First-principles data

Calculations on CsPuSe2 (space group R-3m) with r²SCAN+rVV10 yield an effective density of states in the valence band at 300 K of 8.8e+18 per cm³, a splitting between the top valence band and the next same-spin band of 0.52 eV and an energy distance to the opposite-spin VBM of 1.63 eV. Calculations on monoclinic MnP2O7 (space group P21/c) with r²SCAN+U yield an effective density of states in the valence band at 300 K of 3.7e+20 per cm³, a splitting between the top valence band and the next same-spin band of 0.00 eV and an energy distance to the opposite-spin VBM of 0.04 eV. Calculations on trigonal ULiKBr6 (space group P-31c) with r²SCAN+U yield an effective density of states in the valence band at 300 K of 1.1e+21 per cm³, a splitting between the top valence band and the next same-spin band of 0.00 eV and an energy distance to the opposite-spin VBM of 0.84 eV. With r2SCAN, we obtain for tetragonal NpGdO4 (space group P4/mmm) an effective density of states in the valence band at 300 K of 2.3e+20 per cm³, a splitting between the top valence band and the next same-spin band of 0.00 eV and an energy distance to the opposite-spin VBM of 1.16 eV.